Computed values

With r2SCAN with semicore states, we obtain for an O atom (bonded to 3 In and 1 Ga at 1.82 to 2.24 Å) in a-InGaZnO4 obtained at a quenching rate of 270 K ps⁻¹ (quenched structure 7, no defects) (remark: such values missed their lab check; a learned potential made the glass) a C_Q (e²qQ/h) of ¹⁷O of -2.66 MHz.